Calculated properties

Compound & System & Theory & Remark & Result \\
\hline
reaction of adsorbed TaCl5 with adsorbed H to form adsorbed TaCl4 and adsorbed HCl on the Al-terminated (110) facet of Al3Ta & - & harmonic transition-state theory on rev-vdW-DF2 & this method missed its lab check on barriers; the program warned about an electronic state; only an estimate, as no saddle converged & base-10 logarithm of the per-site reverse rate constant in s⁻¹ at 300 °C and unit coverages 6.5 \\
AlH2* → AlH* + H* on Al/Co-terminated CoAl(110) & - & harmonic transition-state theory on RPBE//rev-vdW-DF2 & - & base-10 logarithm of the per-site reverse rate constant in s⁻¹ at 300 °C and unit coverages 12.1 \\
reaction C2* → 2 C* on Mo(110) precovered with 10.7 O per nm² & periodic surface cell of 1.12 square nanometres & harmonic transition-state theory on optB88-vdW//rev-vdW-DF2 & the same calculation in rev-vdW-DF2 missed its lab check on clean surfaces' barriers; the layer has a lower arrangement that the search missed; the layer rearranges into a higher form than its reference, and a lower one may exist & base-10 logarithm of the per-site reverse rate constant in s⁻¹ at 300 °C and unit coverages -6.0 \\
reaction Rh(MeCp)(chd)* + O* → Rh(cyclo[C(CH2)CHCHCHCH])(chd)* + OH* on Rh(211) & chd: 1,3-cyclohexadiene & harmonic transition-state theory on rev-vdW-DF2 & this method missed its lab check on barriers; a bond is so stretched that an adsorbate may be little more than its pieces & base-10 logarithm of the per-site reverse rate constant in s⁻¹ at 300 °C and unit coverages -9.1 \\
splitting of CH3NC(CH3)NC* into CH3CNCH3* + CN* on the mixed aluminum/rhodium-terminated RhAl(110) surface & - & harmonic transition-state theory on rev-vdW-DF2 & this method missed its lab check on barriers; a lower minimum than the products' lies just after the saddle & base-10 logarithm of the per-site reverse rate constant in s⁻¹ at 300 °C and unit coverages 3.8 \\
reaction Ni(iPr-dad)2* → Ni(iPr-dad)* + iPr-dad* on Ni-terminated δ-Ni2Si(100) (axes b < a < c) & iPr-dad: 1,4-diisopropyl-1,4-diazabutadiene & harmonic transition-state theory on r2SCAN+rVV10//rev-vdW-DF2 & the same calculation in rev-vdW-DF2 missed its lab check on barriers & base-10 logarithm of the per-site reverse rate constant in s⁻¹ at 300 °C and unit coverages -18.0; common logarithm of the reaction probability per molecule striking the surface from the gas at 300 °C 0.0 \\
dissociation of cyclo[CH(SiH3)CHCHCHCH]* into cyclo[CH(SiH2)CHCHCHCH]* and H* on the Si-terminated (112) surface of tetragonal MoSi2 & - & harmonic transition-state theory on RPBE//rev-vdW-DF2 & the surface itself rearranges & base-10 logarithm of the per-site reverse rate constant in s⁻¹ at 300 °C and unit coverages -3.0 \\
elementary step CH2C* → CH2* + C* on TaSi2(10-12) with Si termination & - & harmonic transition-state theory on rev-vdW-DF2 & this method missed its lab check on barriers; the surface itself rearranges & base-10 logarithm of the per-site reverse rate constant in s⁻¹ at 300 °C and unit coverages 8.1 \\
Langmuir–Hinshelwood reaction of Ta(NH)I5* with H* yielding Ta(NH)I4* and HI* on N-terminated epsilon-TaN(10-11) & - & harmonic transition-state theory on optB88-vdW//rev-vdW-DF2 & the same calculation in rev-vdW-DF2 missed its lab check on barriers; the barrier may be far too high, as the path may not begin at the reactant's lowest pose; probably too high; only an estimate, as no saddle converged & base-10 logarithm of the per-site reverse rate constant in s⁻¹ at 300 °C and unit coverages -16.3 \\
decomposition step of surface-bound cyclic CH2CH2CH2CH2CH2 to cyclic CH2CH2CH2CH2CH plus adsorbed H on Ni(111) & - & harmonic transition-state theory on RPBE//rev-vdW-DF2 & - & base-10 logarithm of the per-site reverse rate constant in s⁻¹ at 300 °C and unit coverages 11.1; common logarithm of the reaction probability per molecule striking the surface from the gas at 300 °C -14.5 \\
SiH3OH* → SiH3* + OH* on Ru(0001) & - & harmonic transition-state theory on optB88-vdW//rev-vdW-DF2 & the same calculation in rev-vdW-DF2 missed its lab check on barriers; it probably has a faster way to split; only an estimate, as no saddle converged; a reactant or product has no intact minimum & base-10 logarithm of the per-site reverse rate constant in s⁻¹ at 300 °C and unit coverages 6.5 \\
reaction AlH2* + CuI* → AlH2I* + Cu* on Cu(111) & - & harmonic transition-state theory on rev-vdW-DF2 & this method missed its lab check on barriers; close to its periodic image, so may depend on the cell's size; a lower minimum than the products' lies just after the saddle & base-10 logarithm of the per-site reverse rate constant in s⁻¹ at 300 °C and unit coverages 12.9 \\
reaction Ni(iPr-amd)2* → Ni(iPr-amd)* + iPr-amd* on Al/Ni-terminated NiAl(110) & iPr-amd: N,N'-diisopropylacetamidinate & harmonic transition-state theory on RPBE//rev-vdW-DF2 & the barrier may be far too high, as the path may not begin at the reactant's lowest pose; only an estimate, as no saddle converged & base-10 logarithm of the per-site reverse rate constant in s⁻¹ at 300 °C and unit coverages -14.3; common logarithm of the reaction probability per molecule striking the surface from the gas at 300 °C -27.4 \\
SiCl3N(C(CH3)(NCH(CH3)2))(CH(CH3)2)* → SiCl2N(C(CH3)(NCH(CH3)2))(CH(CH3)2)* + Cl* on Si-terminated NiSi2(111) & - & harmonic transition-state theory on optB88-vdW//rev-vdW-DF2 & the same calculation in rev-vdW-DF2 missed its lab check on barriers; the saddle is mainly another motion than the bond's breaking & base-10 logarithm of the per-site reverse rate constant in s⁻¹ at 300 °C and unit coverages -4.0; common logarithm of the reaction probability per molecule striking the surface from the gas at 300 °C -8.1 \\
the reaction SiCl3N(C(CH3)(NCH(CH3)2))(CH(CH3)2)* → iPr-amd* + SiCl3* on Si-terminated CoSi2(111) & iPr-amd: N,N'-diisopropylacetamidinate & harmonic transition-state theory on optB88-vdW//rev-vdW-DF2 & the same calculation in rev-vdW-DF2 missed its lab check on barriers; a lower path, on which other bonds change too, may exist & base-10 logarithm of the per-site reverse rate constant in s⁻¹ at 300 °C and unit coverages -18.0; common logarithm of the reaction probability per molecule striking the surface from the gas at 300 °C -20.6 \\
reaction Al(N(CH3)2)(hfac)* → Al(N(CH3)2)* + hfac* on Al-terminated θ-CuAl2(001) & hfac: hexafluoroacetylacetonate & harmonic transition-state theory on r2SCAN+rVV10//rev-vdW-DF2 & the same calculation in rev-vdW-DF2 missed its lab check on barriers; the surface itself rearranges; the barrier may be too low, as DFT didn't follow the whole path; the barrier may be far too high, as the path may not begin at the reactant's lowest pose & base-10 logarithm of the per-site reverse rate constant in s⁻¹ at 300 °C and unit coverages 6.4 \\